Calculated properties

cubic Y2O3, Ni_i / DD-RSH-CAM (remark: a lower state may be missing; less sure for a partly filled d or f shell; a charge may not be stable; the carriers may be the host's own; the host's gap may be too wide; this method missed its lab check) / transition level above valence band (-2/-3) 7.01 eV / transition level below conduction band (-2/-3) 0.07 eV
bare Al2O3(0001) in the α phase, one impact of a neutral 25 eV Ar atom, incident along the normal, on a line that passes 0.74 Å from O 0.1 Å below the top and 1.36 Å from Al at the top, slab at 0 K / r2SCAN molecular dynamics (remark: the total energy wasn't well conserved; one trajectory, not a mean) / greatest recoil energy of any of the slab's Al atoms 2.10 eV / greatest recoil energy of any of the slab's O atoms 4.80 eV
SiO2 (amorphous, OH coverage 4.1 nm⁻²), reaction O-H* + O-Ti(OEt)3* → (O)2Ti(OEt)2* + EtOH (later ligand exchange; following O-H* + Ti(OEt)4 → O-Ti(OEt)3* + EtOH; the grafted Ti is bonded to one O of the surface), calculated in a cell of 1.45 square nanometers / HSE06-D3(BJ)//r2SCAN+rVV10 (remark: one patch of a glass that a learned potential made) / computed gap of the thin slab with its surface states (before the step) 5.91 eV / highest occupied level of the slab (before the step, relative to vacuum) -7.81 eV / lowest unoccupied level of the slab (before the step, relative to vacuum) -1.89 eV / computed gap of the thin slab with its surface states (at the transition state) 5.43 eV
gas-phase dissociative ionization e⁻ + La(NMe2)2(OH) → La(NMe2)(OH) + NMe2⁺ (rearranged) + 2 e⁻ / PBE0-D3(BJ)//ωB97X-D3(BJ) (remark: not checked against measurements) / thermochemical threshold energy at 0 K 9.09 eV
clean (10-10)-oriented AlN surface, reaction Si2H6(g) → SiH3* + SiH3* (dissociative adsorption; SiH3 goes to the N atom and SiH3 to the Al atom) at two bonded surface atoms (bare Al and bare N), calculated in a cell of 1.23 square nanometers / r2SCAN+rVV10 (remark: other bonds change too) / change in the cell's outward dipole (at the transition state, from the surface before the step) -0.01 e Å
carbon on the oxygen site with added hydrogen near the interface of a-Al2O3 on a-InGa3Zn2O8, 5.9 Å into the a-InGa3Zn2O8 from interface 1 / hybrid DFT (HSE06) (remark: one site in one model; shallow levels aren't counted; the passivant doesn't stay bonded at the defect; includes a wider rearrangement of the stack; its depth differs with its charge) / stable charge across the gap of amorphous InGa3Zn2O8 7 e
otherwise H-passivated Ge(001)-2×1 surface, reaction PH2* + H* → PH* + H2(g) (elimination from an adsorbed fragment; the group's H leaves with the other site's H) at neighbouring atoms of two dimers in one row (Ge-PH2 and Ge-H), cell cross-section 2.56 nm² parallel to the surface / rev-vdW-DF2//r2SCAN+rVV10 (remark: not checked against measurements; its electronic state is in doubt; the path's product lies well above the lowest) / reaction energy (to the separated products) 1.91 eV / reaction energy (to the adsorbed products, before desorption) 1.87 eV / desorption energy of the gaseous product 0.04 eV
m-HfO2, Zr_Hf-Si_Hf, charge state -1, C1 symmetry / PBEsol at r2SCAN's lattice / mean distance from Si to 3 O neighbours (for the defect's Si) 1.702 Å
wurtzite ZnO, Re_Zn, charge +3, spin 1, about C3v symmetry, nucleus: O with 1 Re at 2.00 Å and 3 Zn at 2.09 Å, 2.0 Å from the atom with the most spin / r2SCAN on HSE06 geometries (remark: in a test radical the isotropic part was over 25% off the all-electron value) / isotropic ¹⁷O hyperfine coupling a -10.1 MHz / axial ¹⁷O hyperfine coupling b (A∥ = a + 2b) 4.86 MHz
free-standing wz-GaN(0001) (bulk space group P6_3mc, thickness of 6 cation layers), 2×2 surface unit cell, area 35 Å², 4 Cl⁻ added to the positively charged face and an equal number of H⁺ to the negatively charged face / LDA on r2SCAN+rVV10 geometries (remark: not checked against measurements; the relaxation didn't fully converge; unsure, as the film's gap is nearly or fully closed in r2SCAN+rVV10; includes the effect of the field from its faces' net charge) / excess energy per surface area (mean of both faces, relative to the crystal and free HCl at 0 K) -0.071 J/m² / energy relative to the bulk wurtzite (P63mc) phase and free HCl at 0 K -13.1 meV per cation / energy change from the bare film (per pair of charges put on the faces, taking up HCl, negative if favorable) -3.612 eV
interstitial hydrogen in low-density amorphous InGaZnO4 (5.24 g/cm³), Fermi level at the conduction band edge, relative to ½H2 / HISS (remark: a learned potential made the glass; the activation energy is too high, to judge by measurements) / standard deviation over samples of the lowest formation energy plus long-range migration barrier (charge +1) 0.15 eV
orthorhombic MgZnO2 (Pmc2₁) doped with In at 3.12% of the Zn sites, i.e. 6.6×10²⁰ In per cm³, ordered alloy, periodic array of neutral dopants, at the undoped r2SCAN lattice, site symmetry m / DFT (r2SCAN) (remark: not checked against measurements) / mean nearest-neighbor distance of In 2.074 Å / shortest nearest-neighbor distance of In 2.063 Å / longest nearest-neighbor distance of In 2.090 Å / displacement of In from the lattice site 0.05 Å / mean nearest-neighbor distance of the replaced atom in the undoped host 1.982 Å
Si3Ge:Be (P-4m2, [Be] = 7.5×10²⁰ cm⁻³, 2.08% of Si sites), ordered alloy host, neutral periodic dopants, site surrounded by 2 Si and 2 Ge, undoped r2SCAN lattice kept, Wyckoff site symmetry mm2 / DFT (r2SCAN) (remark: not checked against measurements; another form is close in energy, and other methods may prefer it) / lattice strain along c if the cell were freed -0.139 % / lattice strain perpendicular to c if the cell were freed -0.198 % / linear lattice strain per dopant density -2.37 Å³ / computed change in the band gap from the dopants' lattice strain alone -0.015 eV
normal Ge-Ge bond close to the Ge(001)/GeO2 interface in model 2, 0.3 Å into the Ge from interface 1, at a site bonded to 3 Ge + 1 O / hybrid DFT (HSE06) (remark: one site in one model; one charge is only metastable; this method missed its lab check; includes rebonding) / mass-weighted displacement ΔQ between the charge states (+2/0) 13.2 amu^½ Å
amorphous multicomponent oxide with In, Ga and Zn cations in a mole ratio of 5:1:3, Ga atom (bonded to 4 O; 3.62 Å from the defect) at an O vacancy (charge +2; the missing O was bonded to 2 In and 2 Zn; nearest metals In at 2.3 Å, In at 2.5 Å, Zn at 2.5 Å, Zn at 2.7 Å and Zn at 2.8 Å) / DFT (r2SCAN) (remark: such values missed their lab check; a learned potential made the glass; includes a lasting rearrangement of the glass; the sign means little, as η is near 1) / quadrupole coupling C_Q of ⁷¹Ga 20.3 MHz / field-gradient asymmetry η 0.93
ZnO (space group P6_3mc) doped with 5.9×10²⁰ cm⁻³ of B replacing 1.39% of the Zn atoms, periodically repeated neutral dopants, lattice constants fixed at the undoped r2SCAN values, no SOC / DFT (r2SCAN) (remark: the same calculation in HSE06 missed its lab check) / rise of the absorption edge (undoped host with as many electrons in rigid bands) 0.956 eV / optical effective mass (undoped host with as many electrons in rigid bands) 0.395 m_e / unscreened plasma energy (undoped host with as many electrons in rigid bands) 1.43 eV
amorphous indium-gallium oxide (2:1 In:Ga), In atom (neighbours O at 2.05, 2.07, 2.25, 2.33, 2.42 and 2.45 Å; nearest metal Ga at 3.09 Å; 3.94 Å from the defect) at an O vacancy (charge +1; the missing O was bonded to 2 In and 1 Ga; nearest metals Ga at 1.8 Å, In at 2.1 Å, In at 2.3 Å, In at 3.2 Å and Ga at 3.3 Å) / LAK on r2SCAN geometries (remark: a learned potential made the glass; the structure isn't a minimum in HSE06; it may ionize in a larger cell; this form is never the stable one in HSE06) / net s spin on the atom (in its PAW sphere) 0.005 electrons / net p spin on the atom (in its PAW sphere) -0.001 electrons / net d spin on the atom (in its PAW sphere) 0.000 electrons
monoclinic ZrO2, Se_O, charge +1, spin 1/2, on the O site with 3 Zr at a mean 2.09 Å, about C1 symmetry, nucleus: O with 3 Zr at 2.09 to 2.18 Å, 3.04 Å from the atom with the most spin / hybrid DFT (HSE06) (remark: this charge is never the stable one) / isotropic ¹⁷O hyperfine coupling a -7.00 MHz / axial ¹⁷O hyperfine coupling b (A∥ = a + 2b) -3.91 MHz / quadrupole coupling eQVzz/h of ¹⁷O 1.63 MHz / field-gradient asymmetry η 0.34 / net spin on the atom (in its Voronoi cell) 0.028 electrons / net s spin on the atom (in its PAW sphere) 0.001 electrons
•Si≡O3 defect near the interface of SiO2 on Si-strained Si0.5Ge0.5(001), 3.6 Å into the amorphous SiO2 from interface 2, total charge 0, reaction: Si-H + HF → Si-F + H2 / HSE06 + transition-state theory with a kT/h prefactor (remark: one path at one site in one model; not checked against measurements) / log10 of the zero-point-corrected reverse rate per second (at 125 °C) -22.0 / log10 of the zero-point-corrected reverse rate per second (at 400 °C) -7.5
amorphous multicomponent oxide with In, Ga and Zn cations in a mole ratio of 10:1:1, O atom (bonded to 3 In; 2.91 Å from the defect) at interstitial H (charge +1; as a hydroxyl; nearest metals In at 2.8 Å, Zn at 2.8 Å, In at 2.9 Å, Ga at 3.4 Å and In at 3.7 Å) / DFT (r2SCAN) (remark: not checked against measurements; a learned potential made the glass; includes a lasting rearrangement of the glass; without the cell's charged background, about 0.2 eV higher per unit of positive charge; with the core hole its sign may differ) / initial-state O 1s binding-energy shift (relative to its element's mean in the defect-free film) -0.42 eV / initial-state O 1s binding-energy shift (relative to the same atom without the defect) -0.21 eV
amorphous In-Ga oxide (In:Ga = 1:1), O atom (neighbours Ga at 1.86 Å (which has 3 O), In at 2.13 Å (6 O), In at 2.17 Å (6 O); 2.97 Å from the defect) at an O vacancy holding one H (charge 0; as H on metal; the missing O was bonded to 2 In and 1 Ga; nearest metals Ga at 2.0 Å, In at 2.0 Å, In at 2.1 Å, In at 3.7 Å and Ga at 3.7 Å) / LAK on r2SCAN geometries (remark: not checked against measurements; a learned potential made the glass; it may ionize in a larger cell; this form is never the stable one in HSE06) / isotropic ¹⁷O hyperfine coupling -70.6 MHz / principal ¹⁷O hyperfine value (smallest in size) -63.1 MHz / principal ¹⁷O hyperfine value (middle in size) -63.1 MHz / principal ¹⁷O hyperfine value (largest in size) -85.6 MHz
a 3-atom Nb cluster on TiN(111), with a full layer of O in the places of the next N, lowest form found, unreacted with the surface / r2SCAN+rVV10 (remark: this method missed its lab check; rests on an intact structure that is metastable against reacting with the surface; an idealized termination) / binding energy per atom against isolated adatoms (positive if bound) -0.18 eV / energy per atom relative to the bulk metal 1.99 eV / binding energy per atom against free atoms (positive if bound) 4.77 eV
the reaction HCOOH* + O* → HCOO* + OH* on Ru(10-15) precovered with 8.9 O per nm², 1.35 nm² cell / harmonic transition-state theory on rev-vdW-DF2 (remark: this method missed its lab check on clean surfaces' barriers; the layer rearranges into a higher form than its reference, and a lower one may exist; the search may have missed a lower arrangement of the layer) / log10 of the backward rate constant in s⁻¹ (300 °C, per site at unit coverages) 6.4
Al in Fm-3m, random distribution of Ir on the Al sublattice, 2.9 defects per 100 lattice sites / DFT-PBEsol / typical distance from Ir to the nearest Ir 4.34 Å / typical distance from Ir to the nearest Al 2.70 Å / typical distance from Al to the nearest Al 2.79 Å